La3SbTe3 in R3c, No. 161
functional: PBEsol
net magnetic moment μ: 0.00 Bohr magnetons per atom

Ca7Ag16CdTe16 in P2/m, No. 10
functional: HSEsol
average volume per atom: 26.4 Å^3/atom

Tm3Bi13O24 in P1, No. 1
functional: PET-OMat corrected by r2SCAN, by classical dynamics
remark: from a line fitted to a curved Arrhenius plot
Arrhenius barrier E_act for O diffusion at a vacancy fraction of 2% on O sites, by MD with a DFT-corrected force field: 0.63 eV

Ti7Ta5Pd16 in P4/mmm, No. 123, C at an interstitial site (C_i)
functional: r2SCAN
C binding energy (one added atom): 1.11 eV
ΔV on adding one C atom: 7.4 Å³

Sn2GeSi in I-42d, No. 122
functional: HSE06
E_f: 0.09 eV per atom

Ag8As in I4/mmm, No. 139
functional: r2SCAN
net magnetic moment μ: 0.00 Bohr magnetons per atom

Mo10As7(101) surface in Pm, No. 6, slab: large
functional: RPBE
RPBE adsorption energy of N: -1.49 eV
RPBE adsorption energy of O: -1.23 eV
RPBE adsorption energy difference E_ads(N) − E_ads(O): -0.26 eV

Th5Bi3 in P63/mcm, No. 193
functional: r2SCAN+rVV10
remark: the magnetic order is undecided
maximum local magnetic moment: 0.15 Bohr magnetons
saturation magnetization: 0.06 T
magnitude of the spin polarisation P at the Fermi energy: 30 %
energy change from FM to the most stable non-FM ordering: 3 meV per magnetic atom

FeReO5(001) surface in P4/n, No. 85
functional: r2SCAN+U+rVV10
surface energy: 0.34 J/m2

SrCa2GeS4 in P21/c
functional: r2SCAN
average volume per atom: 24.3 Å^3/atom

HfSiO4 in I41/amd, interstitial F
functional: r2SCAN, against HSE06's band edges
EA − EV: 2.35 eV
trap depth of the deepest defect level, relative to the nearest band edge: 2.35 eV

BaMoS4 in C2/m
functional: vdW-DF3-opt2
mass density: 3.68 g/cc
formation energy ΔEcp relative to the most competing phases: 197 meV atom⁻¹

NaTaN2(0001) surface in R-3m, No. 166
functional: r2SCAN
surface energy: 1.17 J/m2

Mg2IrSi in R3m
functional: optB86b-vdW
mass density: 6.56 g/cc
formation energy ΔEcp relative to the most competing phases: 105 meV atom⁻¹
N(EF): 0.25 per eV per atom

HoCuIn(11-21) surface in P-62m, No. 189
functional: r2SCAN
surface energy: 1.22 J/m2

Ca6Ni16Si7 in R3m, No. 160
functional: r2SCAN
net magnetic moment μ: 0.00 Bohr magnetons per atom

Bi12ZnO20 in I23, No. 197
functional: r2SCAN+rVV10
remark: the magnetic order is undecided
maximum local magnetic moment: 0.08 Bohr magnetons
saturation magnetization: 0.03 T
magnitude of the spin polarisation P at the Fermi energy: 37 %
energy change from FM to the most stable non-FM ordering: 0.0 meV per magnetic atom

Heusler Ir2MnAl in Fm-3m
functional: r2SCAN
E_f: -0.75 eV per atom

CaTh(BO3)2 in R-3, No. 148
functional: r2SCAN
average volume per atom: 12.8 Å^3/atom

K3Bi3SnS8 in R-3m, No. 166
functional: r2SCAN+rVV10
G: 24 GPa
Young's modulus: 59 GPa

CuZn7Ge8N16 in P1, neutral N vacancy, N-rich
functional: r2SCAN
formation enthalpy: 1.25 eV

TlIn(BO3)2 in R32, No. 155, N substitutional on O (N_O)
functional: the study of a defect (r2SCAN, against HSE06's band edges)
E_form (mid-gap Fermi level, growth conditions favoring the defect): 4.78 eV

SiS2 in P-3c1, No. 165
functional: HSE06
computed VBM–CBM gap: 2.27 eV

RhPd3In3Ga(113) surface in P4/nmm, No. 129
functional: r2SCAN
work function Φ: 4.49 eV

Mg5InAl9Te20 in I-4, No. 82
functional: the study of doping limits (r2SCAN+rVV10, against HSE06's band edges)
n-type doping limit (E_CBM − EF): 0.92 eV
p-type Fermi level limit above Ev: 1.12 eV
lower of the n-type and p-type doping limits: 0.92 eV

UO2(SeO3) in P21/m, No. 11, (12-1)-oriented surface
functional: r2SCAN+D4
remark: perhaps lowered by a distortion
surface energy: 0.55 J/m2

AgCu4ZnO8(001) surface in I-4m2, No. 119
functional: r2SCAN
surface energy: 0.96 J/m2

La4NiBi3S(01-18) surface in R3m, No. 160
functional: RPBE
RPBE adsorption energy of H: -0.24 eV

Bi4Au2O9 in P-421c, (102) surface
functional: r2SCAN
surface energy: 0.38 J/m2

wurtzite ZnS(21-30) surface in P63mc, No. 186
functional: r2SCAN
surface energy: 0.51 J/m2

Sr3Ge2Si2Te in I-42m
functional: r2SCAN+rVV10
G: 21 GPa
Young's modulus: 53 GPa

Pd3Hg in I4/mmm
functional: r2SCAN
average volume per atom: 16.1 Å^3/atom